Relaxed structures from a DFT study of O on Sb's site at the Sb core of the 30° Shockley partial in AlSb (F-43m)

They can include metastable forms and reference structures, such as a clean host or a free molecule. Learned potentials proposed many of the starting structures, and made any amorphous part.

The defect in the dipole's cell (Al288OSb287, charge -1), relaxed in r2SCAN:
576
Lattice="23.3494 -21.4254 1.0394 22.1577 21.4254 -0.9375 0 0 17.4789" pbc="T T T"
Sb 13.61 10.239 -0.403
Al 16.148 11.128 -0.264
Al 31.314 11.2 -0.317
Sb 18.719 6.677 -0.215
Sb 26.32 6.685 -0.177
Al 21.249 7.559 -0.177
Al 28.835 7.588 -0.234
Sb 21.219 10.233 -0.189
Sb 28.804 10.266 -0.234
Al 23.744 11.12 -0.181
Sb 16.179 13.812 -0.234
Al 18.719 14.7 -0.154
Al 26.26 14.686 -0.168
Al 26.393 4.01 -0.12
Sb 23.742 13.794 -0.14
Sb 18.795 17.377 -0.06
Sb 26.293 17.356 -0.084
Al 24.016 0.441 0.032
Al 21.337 18.281 -0.032
Sb 13.958 -0.389 0.104
Al 16.494 0.461 0.051
Al 29.274 -3.117 0.25
Al 14.596 -2.917 0.207
Sb 31.912 -7.568 0.419
Sb 34.467 -3.909 0.415
Al 34.444 -6.616 0.523
Al 11.423 -6.223 0.582
O 11.034 -4.376 0.622
Sb 9.107 -7.559 0.669
Al 6.65 -3.191 0.795
Al 37.028 -3.06 0.911
Sb 6.817 -0.51 0.943
Al 4.356 0.449 1.032
Sb 44.887 -0.463 1.174
Al 42.394 0.451 1.238
Sb 4.636 3.117 1.32
Sb 37.193 -0.397 1.368
Al 7.217 3.95 1.402
Sb 7.251 6.646 1.497
Al 37.575 4.102 1.617
Sb 37.611 6.769 1.655
Al 9.794 7.527 1.692
Sb 12.402 3.014 1.819
Sb 35.071 3.271 1.81
Al 32.587 7.645 1.807
Sb 32.559 10.309 1.839
Al 12.341 11.164 1.757
Sb 14.895 6.651 1.865
Sb 30.096 6.695 1.94
Sb 17.419 10.235 1.935
Al 14.929 3.962 1.954
Al 30.162 4.016 2.003
Sb 22.52 6.668 2.015
Al 17.429 7.553 1.957
Al 25.041 7.552 2.008
Sb 25 10.221 2
Al 19.953 11.126 1.994
Al 27.516 11.105 1.962
Sb 19.97 13.805 2.036
Sb 27.477 13.765 2.009
Sb 32.744 -0.449 2.118
Sb 20.073 3.113 2.061
Sb 27.658 3.114 2.068
Al 22.595 3.996 2.076
Al 22.499 14.698 2.057
Al 25.091 18.281 2.129
Sb 25.31 -0.457 2.214
Al 20.242 0.446 2.22
Al 27.82 0.44 2.178
Sb 22.563 17.374 2.151
Al 10.452 -3.524 2.254
Sb 17.732 -0.438 2.262
Al 12.598 0.359 2.297
Sb 20.401 -18.293 2.397
Al 22.925 -17.394 2.36
Sb 22.993 -14.716 2.442
Al 22.992 -6.689 2.443
Sb 22.933 -4.015 2.368
Al 17.867 -3.104 2.366
Al 25.456 -3.128 2.375
Al 17.97 -13.794 2.505
Al 25.525 -13.831 2.453
Sb 25.548 -11.152 2.481
Sb 17.972 -11.123 2.531
Al 28.084 -10.273 2.529
Al 20.492 -10.246 2.48
Sb 20.469 -7.572 2.459
Sb 28.075 -7.592 2.497
Al 15.379 -6.707 2.51
Sb 15.328 -4.026 2.476
Sb 30.567 -4.013 2.477
Al 33.094 -3.075 2.531
Al 12.88 -10.149 2.609
Sb 12.814 -7.436 2.59
Al 30.607 -6.692 2.578
Al 35.055 0.73 2.617
Sb 33.166 -11.195 2.685
Sb 35.714 -7.56 2.739
Al 7.816 -6.772 2.876
Sb 7.916 -4.135 2.903
Al 38.263 -6.699 2.981
Sb 10.48 -0.97 3.018
Sb 38.327 -4.018 3.072
Al 8.205 0.331 3.087
Al 40.892 -3.139 3.174
Sb 3.104 -0.461 3.217
Al 0.608 0.451 3.291
Sb 41.145 -0.467 3.404
Al 38.65 0.411 3.506
Sb 8.504 3.005 3.58
Sb 38.798 3.116 3.749
Al 36.345 7.68 3.838
Al 11.058 3.883 3.936
Sb 11.069 6.595 3.91
Al 33.869 4.196 4.005
Sb 33.824 6.837 3.997
Al 13.599 7.539 4.024
Sb 13.607 10.239 3.968
Al 28.828 7.566 4.133
Sb 28.787 10.233 4.135
Al 16.145 11.133 4.108
Al 31.294 11.144 4.053
Sb 16.17 13.82 4.141
Sb 16.26 3.101 4.169
Sb 31.428 3.116 4.175
Al 18.785 4 4.228
Al 26.385 3.996 4.247
Sb 18.721 6.675 4.156
Sb 26.314 6.669 4.19
Al 21.25 7.561 4.194
Sb 21.225 10.236 4.18
Al 23.751 11.127 4.19
Sb 23.754 13.803 4.233
Al 18.71 14.703 4.224
Al 26.274 14.7 4.209
Al 31.525 0.418 4.327
Sb 23.874 3.106 4.27
Sb 18.775 17.381 4.326
Sb 26.369 17.376 4.271
Sb 21.534 -0.453 4.401
Sb 29.027 -0.459 4.407
Al 16.453 0.438 4.45
Al 24.04 0.435 4.387
Al 21.316 18.283 4.35
Sb 24.172 -18.293 4.538
Al 26.718 -17.404 4.547
Al 21.644 -3.123 4.531
Sb 13.951 -0.452 4.512
Al 19.145 -17.393 4.598
Sb 26.785 -14.723 4.638
Al 21.731 -13.823 4.633
Sb 24.259 -7.583 4.637
Al 19.185 -6.686 4.632
Sb 19.123 -4.014 4.559
Sb 26.734 -4.027 4.583
Al 29.259 -3.123 4.626
Sb 19.21 -14.712 4.673
Al 29.332 -13.851 4.705
Sb 29.362 -11.161 4.726
Sb 21.748 -11.144 4.663
Al 24.276 -10.26 4.661
Al 16.698 -10.235 4.716
Sb 16.664 -7.565 4.693
Al 26.79 -6.703 4.666
Sb 11.579 -4.128 4.718
Al 14.034 -3.118 4.658
Sb 14.167 -11.071 4.775
Al 31.901 -10.264 4.844
Sb 31.916 -7.565 4.787
Sb 34.486 -3.907 4.78
Al 11.663 -6.759 4.915
Al 34.45 -6.615 4.888
Sb 9.133 -7.628 5.021
Al 6.747 -3.146 5.139
Al 35.113 0.73 5.232
Al 37.07 -3.092 5.261
Sb 6.886 -0.466 5.293
Al 4.392 0.444 5.408
Sb 44.831 -0.458 5.56
Al 42.331 0.454 5.64
Sb 37.426 -0.462 5.718
Sb 4.634 3.118 5.688
Al 7.206 3.967 5.742
Al 37.597 4.112 5.945
Sb 7.249 6.658 5.855
Sb 37.61 6.78 6.003
Sb 35.113 3.248 6.133
Al 9.793 7.532 6.057
Al 12.34 11.168 6.127
Sb 12.396 3.024 6.2
Sb 14.895 6.651 6.235
Al 32.574 7.634 6.214
Sb 32.559 10.287 6.225
Al 14.936 3.962 6.319
Al 30.147 4.009 6.343
Sb 30.084 6.683 6.312
Al 17.431 7.553 6.325
Sb 17.422 10.235 6.301
Al 27.525 11.112 6.331
Sb 20.084 3.114 6.427
Sb 27.644 3.106 6.438
Al 22.603 3.999 6.446
Sb 22.527 6.672 6.383
Al 25.047 7.556 6.375
Sb 25.008 10.228 6.37
Al 19.956 11.124 6.363
Sb 19.976 13.802 6.402
Sb 27.517 13.779 6.373
Al 22.505 14.699 6.426
Sb 32.961 -0.388 6.471
Sb 22.585 17.375 6.508
Al 25.119 18.281 6.482
Sb 17.794 -0.458 6.597
Sb 25.277 -0.466 6.6
Al 20.281 0.447 6.576
Al 27.775 0.433 6.577
Al 22.912 -17.392 6.733
Sb 22.913 -4.019 6.733
Al 17.857 -3.127 6.742
Al 25.439 -3.136 6.744
Al 12.651 0.385 6.726
Sb 20.383 -18.289 6.772
Sb 22.984 -14.713 6.814
Al 25.518 -13.826 6.822
Al 20.484 -10.244 6.847
Sb 20.454 -7.57 6.823
Al 22.979 -6.692 6.81
Sb 15.353 -4.037 6.803
Sb 30.592 -3.991 6.84
Al 17.97 -13.79 6.868
Sb 17.963 -11.12 6.894
Sb 25.546 -11.146 6.85
Al 28.084 -10.265 6.9
Sb 28.081 -7.582 6.866
Al 15.414 -6.706 6.901
Al 30.617 -6.677 6.945
Al 33.124 -3.039 6.887
Al 12.934 -10.307 7.027
Sb 12.935 -7.664 7.049
Sb 33.165 -11.192 7.054
Sb 35.709 -7.556 7.112
Al 10.404 -3.318 7.079
Al 7.873 -6.769 7.227
Sb 7.886 -4.113 7.314
Al 38.256 -6.693 7.362
Sb 38.309 -4.01 7.471
Al 40.87 -3.124 7.56
Sb 3.096 -0.46 7.564
Al 0.61 0.456 7.636
Al 8.005 0.45 7.569
Sb 10.377 -0.709 7.762
Sb 41.049 -0.442 7.821
Al 38.546 0.501 7.963
Sb 8.467 3.086 7.961
Sb 38.771 3.185 8.137
Al 36.363 7.61 8.234
Al 11.059 3.904 8.312
Sb 11.065 6.61 8.281
Sb 13.609 10.244 8.336
Al 33.864 4.063 8.351
Sb 33.85 6.732 8.36
Al 13.601 7.546 8.392
Al 31.292 11.148 8.42
Sb 16.277 3.109 8.532
Sb 31.39 3.134 8.535
Sb 18.729 6.682 8.523
Al 28.823 7.559 8.506
Sb 28.788 10.229 8.505
Al 16.15 11.131 8.475
Sb 16.179 13.815 8.506
Al 31.607 0.471 8.616
Sb 23.875 3.106 8.644
Al 18.799 4.009 8.592
Al 26.387 3.999 8.62
Sb 26.309 6.671 8.562
Al 21.257 7.565 8.562
Sb 21.228 10.24 8.551
Al 23.753 11.128 8.559
Sb 23.761 13.803 8.601
Al 18.718 14.703 8.587
Al 26.285 14.694 8.572
Sb 29.098 -0.453 8.743
Sb 18.802 17.381 8.682
Sb 26.336 17.367 8.658
Al 21.349 18.283 8.716
Sb 14.108 -0.493 8.822
Sb 21.519 -0.455 8.787
Al 16.563 0.45 8.767
Al 24.022 0.434 8.773
Sb 24.172 -18.291 8.903
Al 26.714 -17.395 8.914
Sb 19.127 -4.019 8.934
Sb 26.74 -4.022 8.945
Al 21.642 -3.126 8.908
Al 19.14 -17.38 8.977
Sb 19.2 -14.7 9.048
Sb 26.783 -14.717 9.004
Al 21.725 -13.817 9.006
Sb 21.741 -11.138 9.033
Al 24.271 -10.257 9.031
Sb 24.254 -7.58 9.005
Al 19.194 -6.69 9.016
Al 26.789 -6.699 9.034
Al 14.119 -3.173 9.011
Al 29.269 -3.121 8.986
Al 29.331 -13.853 9.074
Sb 29.361 -11.163 9.095
Al 16.703 -10.252 9.097
Sb 16.683 -7.582 9.082
Sb 14.195 -11.156 9.207
Al 31.898 -10.264 9.213
Sb 31.911 -7.565 9.158
Sb 11.686 -4.222 9.244
Sb 34.466 -3.906 9.155
Al 11.679 -6.847 9.255
Al 34.443 -6.613 9.261
Sb 9.133 -7.626 9.397
Al 6.693 -3.149 9.534
Al 37.027 -3.056 9.65
Sb 6.721 -0.461 9.712
Al 4.265 0.471 9.799
Sb 44.875 -0.46 9.918
Al 42.384 0.455 9.978
Sb 37.194 -0.392 10.107
Sb 4.613 3.133 10.063
Al 7.19 3.985 10.144
Sb 7.241 6.671 10.238
Al 37.572 4.112 10.373
Sb 37.602 6.781 10.43
Al 9.791 7.535 10.434
Al 32.581 7.626 10.549
Al 12.341 11.168 10.496
Sb 12.441 3.063 10.553
Sb 35.069 3.273 10.555
Sb 14.91 6.677 10.601
Sb 32.563 10.282 10.58
Al 14.965 3.996 10.68
Al 30.159 4.005 10.745
Sb 30.091 6.68 10.681
Al 17.444 7.568 10.694
Al 25.048 7.561 10.748
Sb 17.428 10.247 10.673
Sb 25.013 10.234 10.739
Al 19.961 11.134 10.733
Al 27.531 11.122 10.698
Sb 27.53 13.791 10.74
Sb 10.445 -0.71 10.76
Sb 20.081 3.116 10.8
Sb 27.654 3.107 10.809
Al 22.601 4.002 10.816
Sb 22.527 6.675 10.755
Sb 19.978 13.812 10.773
Al 22.508 14.704 10.794
Sb 32.744 -0.447 10.86
Al 12.823 0.43 10.949
Al 27.817 0.435 10.921
Sb 22.593 17.379 10.895
Al 25.132 18.279 10.885
Sb 17.768 -0.454 10.99
Sb 25.308 -0.461 10.96
Al 20.262 0.447 10.961
Sb 20.394 -18.289 11.136
Al 22.919 -17.39 11.101
Sb 22.933 -4.017 11.098
Al 17.867 -3.124 11.118
Al 25.455 -3.132 11.111
Sb 22.987 -14.712 11.181
Al 25.52 -13.827 11.193
Sb 25.543 -11.149 11.219
Al 20.484 -10.245 11.226
Sb 20.459 -7.572 11.207
Sb 28.072 -7.592 11.235
Al 22.984 -6.691 11.186
Sb 15.367 -4.04 11.208
Sb 30.565 -4.013 11.215
Al 17.963 -13.79 11.253
Sb 17.962 -11.119 11.283
Al 28.081 -10.274 11.27
Al 15.415 -6.709 11.275
Al 30.604 -6.692 11.317
Al 33.092 -3.074 11.27
Sb 33.164 -11.189 11.424
Al 12.934 -10.295 11.417
Sb 12.928 -7.647 11.444
Al 35.056 0.732 11.36
Sb 35.713 -7.557 11.478
Al 10.461 -3.307 11.49
Al 7.886 -6.746 11.607
Al 38.262 -6.697 11.719
Sb 7.926 -4.087 11.682
Sb 38.326 -4.016 11.809
Al 8.183 0.405 11.813
Al 40.891 -3.138 11.912
Sb 3.069 -0.462 11.983
Al 0.582 0.454 12.042
Sb 41.144 -0.466 12.147
Al 38.649 0.41 12.249
Sb 8.51 3.053 12.311
Sb 38.799 3.115 12.496
Sb 11.074 6.605 12.647
Al 36.345 7.691 12.638
Al 11.079 3.896 12.676
Sb 33.824 6.841 12.746
Sb 13.609 10.244 12.707
Al 33.869 4.199 12.751
Al 13.604 7.546 12.762
Al 16.147 11.137 12.847
Al 31.3 11.154 12.781
Sb 16.264 3.111 12.903
Sb 31.429 3.118 12.919
Sb 18.726 6.68 12.894
Sb 26.318 6.673 12.93
Al 21.255 7.566 12.933
Al 28.831 7.572 12.871
Sb 21.231 10.242 12.919
Sb 28.793 10.24 12.872
Al 23.758 11.134 12.928
Sb 16.171 13.822 12.879
Al 26.29 14.714 12.934
Sb 23.876 3.11 13.011
Al 18.792 4.006 12.964
Al 26.387 4 12.987
Sb 23.768 13.812 12.965
Al 18.712 14.703 12.96
Sb 26.419 17.389 13.042
Sb 29.028 -0.458 13.149
Al 16.465 0.446 13.135
Al 24.039 0.439 13.134
Al 31.526 0.42 13.07
Sb 18.778 17.381 13.06
Al 21.319 18.283 13.083
Sb 13.975 -0.472 13.208
Sb 21.532 -0.449 13.155
Sb 24.167 -18.291 13.279
Al 19.145 -17.392 13.341
Al 26.711 -17.395 13.299
Sb 19.167 -4.015 13.289
Sb 26.734 -4.027 13.321
Al 21.675 -3.119 13.274
Sb 19.21 -14.711 13.416
Sb 26.782 -14.717 13.381
Al 21.732 -13.823 13.377
Sb 21.748 -11.144 13.404
Al 24.276 -10.26 13.403
Sb 24.26 -7.583 13.377
Al 19.19 -6.686 13.396
Al 26.791 -6.703 13.407
Al 14.056 -3.142 13.363
Al 29.259 -3.122 13.366
Al 29.331 -13.852 13.46
Sb 29.362 -11.162 13.47
Al 16.697 -10.231 13.48
Sb 16.665 -7.562 13.473
Sb 31.915 -7.564 13.527
Sb 34.484 -3.907 13.519
Sb 14.165 -11.057 13.641
Al 31.9 -10.263 13.586
Al 11.668 -6.727 13.622
Al 34.449 -6.615 13.628
Sb 9.144 -7.615 13.772
Sb 11.613 -4.09 13.822
Al 6.812 -3.118 13.932
Al 37.068 -3.094 14
Al 35.113 0.729 13.976
Sb 6.941 -0.44 14.056
Al 4.423 0.441 14.129
Sb 44.825 -0.46 14.313
Al 42.327 0.452 14.385
Sb 4.642 3.116 14.425
Sb 37.425 -0.466 14.459
Al 7.221 3.943 14.512
Sb 7.256 6.641 14.603
Al 37.6 4.104 14.697
Sb 37.62 6.771 14.772
Al 9.797 7.529 14.801
Sb 12.39 3.01 14.934
Sb 35.114 3.247 14.877
Al 12.34 11.166 14.867
Al 14.923 3.958 15.049
Sb 14.893 6.648 14.973
Al 32.583 7.665 14.957
Sb 17.421 10.233 15.04
Sb 32.561 10.329 14.968
Al 30.153 4.025 15.084
Sb 22.526 6.673 15.124
Sb 30.094 6.705 15.053
Al 17.429 7.551 15.062
Al 25.046 7.556 15.115
Sb 25.005 10.226 15.109
Al 19.955 11.123 15.1
Al 27.522 11.109 15.067
Sb 19.977 13.801 15.138
Sb 27.488 13.771 15.107
Sb 32.962 -0.388 15.213
Sb 20.082 3.12 15.169
Sb 27.651 3.116 15.178
Al 22.603 4.001 15.187
Al 22.506 14.699 15.157
Sb 22.578 17.374 15.243
Al 25.109 18.283 15.215
Sb 25.281 -0.46 15.343
Sb 17.745 -0.432 15.343
Al 27.779 0.442 15.318
Al 20.253 0.454 15.319
Al 12.602 0.344 15.351
Sb 20.386 -18.292 15.512
Al 22.914 -17.394 15.476
Sb 15.442 -4.029 15.484
Sb 22.93 -4.016 15.48
Al 17.946 -3.094 15.468
Al 25.452 -3.131 15.487
Sb 22.989 -14.715 15.554
Al 17.976 -13.79 15.615
Al 25.521 -13.826 15.567
Sb 17.973 -11.12 15.645
Sb 25.549 -11.146 15.591
Al 28.087 -10.266 15.643
Al 20.493 -10.246 15.594
Sb 20.47 -7.572 15.573
Sb 28.084 -7.582 15.607
Al 22.992 -6.689 15.555
Sb 30.592 -3.991 15.58
Al 33.124 -3.04 15.628
Sb 10.382 -1.02 15.579
Al 15.378 -6.698 15.67
Al 30.619 -6.677 15.686
Sb 33.166 -11.194 15.793
Al 12.882 -10.113 15.844
Sb 35.71 -7.558 15.852
Sb 12.807 -7.392 15.932
Al 7.831 -6.773 15.967
Al 38.256 -6.696 16.101
Sb 7.945 -4.135 16.115
Sb 38.308 -4.012 16.208
Al 40.87 -3.129 16.295
Sb 3.126 -0.46 16.296
Al 8.256 0.338 16.339
Al 0.633 0.452 16.375
Al 10.528 -3.51 16.454
Sb 41.052 -0.45 16.564
Al 38.549 0.487 16.705
Sb 8.504 3.022 16.707
Sb 38.781 3.166 16.876
Sb 11.071 6.601 17.019
Al 36.352 7.651 16.97
Al 11.057 3.893 17.054
Al 33.867 4.073 17.09
Sb 33.85 6.747 17.098
Al 13.601 7.54 17.133
Sb 16.257 3.118 17.274
Sb 31.393 3.143 17.274
Al 18.789 4.003 17.334
Al 31.609 0.478 17.355
Sb 23.879 3.114 17.384
Sb 21.507 -0.447 17.524
Sb 29.103 -0.448 17.482
Sb 24.181 -18.294 17.642
Al 19.146 -17.387 17.717
Al 26.727 -17.405 17.656
Sb 26.79 -14.725 17.745
Al 21.733 -13.821 17.747
Sb 24.266 -7.58 17.746
Sb 19.147 -4.01 17.68
Sb 26.745 -4.018 17.69
Al 21.662 -3.117 17.654
Sb 19.211 -14.707 17.787
Al 29.34 -13.863 17.819
Sb 29.364 -11.171 17.836
Sb 21.754 -11.143 17.773
Al 24.28 -10.257 17.772
Al 16.705 -10.242 17.838
Sb 16.684 -7.569 17.822
Al 19.202 -6.684 17.754
Al 26.797 -6.696 17.775
Sb 14.179 -11.095 17.943
Al 31.9 -10.267 17.954
